Calculated properties

Within r2SCAN+rVV10, a Zr atom (in C13H17O4Zr; bonded to O and 6 C, and to O of the surface) of the adsorbed product of the step O-Zr(MeCp)2(OMe)* + O3 → O-Zr(MeCp)(OMe)(MeCpO3)* (earlier: Zr(MeCp)2Me(OMe) binds at O-H and loses Me as CH4) on α-cristobalite SiO2(101) with 4.9 Q³ silanols/nm² (adsorbed at an areal density of 0.61/nm²) (remark: the product may have lower forms) is found to have a Zr–O bond length of 2.00 Å, a smallest bond length d(Zr–C) of 2.30 Å, a largest bond length d(Zr–C) of 2.54 Å, a zirconium–oxygen bond distance to the surface of 1.96 Å and a height z (z = 0 at the top heavy atom of the adsorbate-free surface) of 1.9 Å.